When a Ga atom (bonded to 4 O; 2.98 Å from the defect) at an O vacancy (charge +2; the missing O was bonded to 3 Ga; nearest metals Ga at 1.6 Å, Ga at 2.3 Å, Ga at 3.0 Å, Ga at 3.2 Å and Ga at 3.3 Å) in amorphous InGaZnO_x (In/Ga/Zn molar ratio 1/4/1) is calculated with r2SCAN (remark: such values missed their lab check; a learned potential made the glass; includes a lasting rearrangement of the glass), the nuclear quadrupole coupling constant C_Q of ⁷¹Ga is 25.1 MHz and the asymmetry parameter η of the electric field gradient tensor is 0.48.